DFT results

crystal, space group, case, method, result
Cu1 F1 Se1 Sr1, P4/nmm, +1.5% biaxial strain in the (001) plane, CHGNet 0.3.0 (machine-learned potential), strain energy Es 1.667 meV/atom; average of the two in-plane principal stresses (tension taken as positive) 0.921 GPa
Al1 Co2 Ni1, Fm-3m, +1.6% uniaxial strain along [111], PET-OMat-S (machine-learned potential), strain energy Es 3.077 meV/atom; axial stress under uniaxial loading (tensile positive) 5.358 GPa
Cd1 Pb3 S1 Se3, P4mm, +0.5% biaxial strain in the (001) plane, vdW-DF2, strain energy Es 0.405 meV/atom; average of the two in-plane principal stresses (tension taken as positive) 0.489 GPa
Al3 Ga1 P2 Sb2, Cm, "+3% biaxial strain in the (001) plane, other dimensions held", PBEsol, strain energy Es 20.18 meV/atom; average of the two in-plane principal stresses (tension taken as positive) 4.139 GPa
Sc2 Te3, Fddd, +1% biaxial strain in the (100) plane, vdW-DF2, strain energy Es 1.215 meV/atom; average of the two in-plane principal stresses (tension taken as positive) 0.655 GPa
Al3 In1 P4, Amm2, +1% biaxial strain in the (100) plane, MACE-MPA-0 (machine-learned potential), strain energy Es 2.407 meV/atom; average of the two in-plane principal stresses (tension taken as positive) 1.737 GPa
Ir1 Sn2, Fm-3m, +1.5% biaxial strain in the (110) plane, PET-MAD-S 1.6 (machine-learned potential), strain energy Es 4.145 meV/atom; average of the two in-plane principal stresses (tension taken as positive) 1.995 GPa
Al2 Ru1, I4/mmm, -0.5% uniaxial strain along [001], r2SCAN, strain energy Es 0.289 meV/atom; axial stress under uniaxial loading (tensile positive) -1.238 GPa